Cu3In (I4/mmm), (100) face, 3.8 Å thick by GGA-PBEsol → surface formation energy 1.28 J/m^2
Ag4Zn5Al (P4/mmm), (110) face, 3.9 Å thick by HSE (remark: doubtful: it includes the strain energy of another functional's geometry) → surface formation energy 0.87 J/m^2
L12 AgCu3 (Pm-3m), (111) surface, 8.6 Å film by r²SCAN+rVV10 (remark: doubtful: it includes the strain energy of another functional's geometry) → surface formation energy 1.52 J/m^2
ThAsS (P4/nmm), (101) face, 7.2 Å thick by HSE (remark: doubtful: it includes the strain energy of another functional's geometry) → surface formation energy 0.89 J/m^2
Zr5Ru4Ni (P4/mmm), (110) surface, 9.1 Å film by r²SCAN → surface formation energy 2.05 J/m^2
Mg4NiCu (P4/mcc), (101) face, 6.0 Å thick by HSE (remark: doubtful: it includes the strain energy of another functional's geometry) → surface formation energy 1.03 J/m^2
CsRbPb2Bi2 (Imm2), (010) face, 14.0 Å thick by PET-OMAD-S (machine-learned potential) → surface formation energy 0.19 J/m^2
HfZrW2C4 (C2/m), (010) surface, 6.3 Å film by GGA-PBEsol → surface formation energy 3.18 J/m^2
TiV2Mn (Immm), (100) surface, 7.3 Å film by LDA (remark: doubtful: it includes the strain energy of another functional's geometry) → surface formation energy 3.04 J/m^2
Hg3STe2 (I-4m2), (100) face, 6.7 Å thick by PET-OMat-S (machine-learned potential) → surface formation energy 0.12 J/m^2
LuAgTe2 (P-3m1), (10-10) face, 11.1 Å thick by PET-OMAD-S (machine-learned potential) → surface formation energy 0.41 J/m^2
PdTl2F6 (P-3m1), (10-11) face, 10.4 Å thick by SevenNet-l3i5 (machine-learned potential) → surface formation energy 0.12 J/m^2